First-principles data

formula & case & theory & remark & desorption energy (E$_{des}$) of the etch product [eV] \\
\hline
fluorinated α-Al$_{2}$O$_{3}$(0001) with 10.2 F/nm² & reaction Al(CH3COO)* + 2 F* → Al vacancy + AlF2(CH3COO)(g) at a top Al atom (originally bonded to 3 F and 3 O), 1.37 nm² cell of a rebuilt version of the surface & rev-vdW-DF2//r2SCAN+rVV10 & not checked against measurements; the surface has many rebuilt forms, and lower ones may exist & 4.89 \\
GaF$_{3}$(01$\bar{1}$2) surface at its five-coordinated site & reaction Ga(DME)* + 3 F* → Ga vacancy + GaF3(DME)(g) (DME = 1,2-dimethoxyethane) at a top Ga atom (originally bonded to 5 F), 2.01 nm² slab cell & RPBE//r2SCAN+rVV10 & not checked against measurements & 1.43 \\
α-AlF$_{3}$(01$\bar{1}$2) at its fivefold-coordinated site & reaction Al(SCH3)3* → Al vacancy + Al(SCH3)3(g) at a top Al atom (originally bonded to 5 F), 1.92 nm² slab cell & HSE06-D3(BJ)//r2SCAN+rVV10 & not checked against measurements; a state may be metastable & 3.77 \\
FeCl$_{2}$(10$\bar{1}$4) surface & reaction Fe(py)2* + 2 Cl* → Fe vacancy + FeCl2(py)2(g) (py = pyridine) at a top Fe atom (originally bonded to 5 Cl), 1.50 nm² slab cell & r2SCAN+rVV10 & not checked against measurements; includes a rearrangement of the surface; the vacancy's form may be peculiar to r2SCAN+rVV10 & 1.57 \\
clean MgO(100) surface & reaction MgCl2(THF)* + 2 H* (on O) → Mg vacancy holding 2 H + MgCl2(THF)(g) at a top Mg atom (originally bonded to 5 O), 1.41 nm² slab cell & HSE06-D3(BJ)//r2SCAN+rVV10 & not checked against measurements; a state may be metastable & 3.72 \\
β-ZrF$_{4}$(100) plus one ZrF$_{4}$ formula unit & reaction Zr(NMe3)* + 4 F* → ZrF4(NMe3)(g) at the added Zr atom (originally bonded to 6 F), 1.54 nm² slab cell & rev-vdW-DF2//r2SCAN+rVV10 & not checked against measurements & 1.64 \\
bare (111) facet of bixbyite-structured Y$_{2}$O$_{3}$ & reaction YCl3(DME)* + 3 H* (on O) → Y vacancy holding 3 H + YCl3(DME)(g) (DME = 1,2-dimethoxyethane) at a top Y atom (originally bonded to 5 O), 1.94 nm² slab cell & r2SCAN+rVV10 & not checked against measurements; a state may be metastable & 6.47 \\
LaCl$_{3}$(10$\bar{1}$0) surface & reaction La(N2H4)* + 3 Cl* → La vacancy + LaCl3(N2H4)(g) at a top La atom (originally bonded to 8 Cl), 1.96 nm² slab cell & r2SCAN+rVV10 & not checked against measurements & 4.87 \\
CaF$_{2}$(111) surface & reaction Ca(OCH3)2* → Ca vacancy + Ca(OCH3)2(g) at a top Ca atom (originally bonded to 7 F), 1.52 nm² slab cell & r2SCAN+rVV10 & not checked against measurements & 6.26 \\
NiF$_{2}$(110) surface & reaction Ni(PMe3)* + 2 F* → Ni vacancy + NiF2(PMe3)(g) at a top Ni atom (originally bonded to 5 F), 1.20 nm² slab cell & RPBE//r2SCAN+rVV10 & not checked against measurements; a structure isn't fully relaxed; another spin state is close in energy & 2.48 \\
chlorinated monoclinic HfO2(-111), with 9.2 Cl per nm² & reaction Hf(OH)3* + Cl* → Hf vacancy + HfCl(OH)3(g) at a top Hf atom (originally bonded to 4 O and 3 Cl), 1.31 nm² cell & rev-vdW-DF2//r2SCAN+rVV10 & not checked against measurements; a state may be metastable; includes the strain of a crowded layer; may include a rearrangement of the surface & 3.02 \\
β-ZrF$_{4}$(100) plus one ZrF$_{4}$ formula unit & reaction Zr(OCH3)4* → Zr(OCH3)4(g) at the added Zr atom (originally bonded to 6 F), 1.54 nm² slab cell & rev-vdW-DF2//r2SCAN+rVV10 & not checked against measurements & 2.77 \\
MnCl$_{2}$(10$\bar{1}$4) surface & reaction Mn(OCH3)2* → Mn vacancy + Mn(OCH3)2(g) at a top Mn atom (originally bonded to 5 Cl), 1.58 nm² slab cell & rev-vdW-DF2//r2SCAN+rVV10 & not checked against measurements & 2.95 \\
ScF$_{3}$(100) surface at its five-coordinated site & reaction Sc(tfac)3* → Sc vacancy + Sc(tfac)3(g) (tfac = trifluoroacetylacetonate) at a top Sc atom (originally bonded to 5 F), 1.62 nm² slab cell & ωB97M-V//r2SCAN+rVV10 & not checked against measurements; a state may be metastable; crowded by its periodic images; includes a rearrangement of the surface; the vacancy's form may be peculiar to r2SCAN+rVV10 & 3.23 \\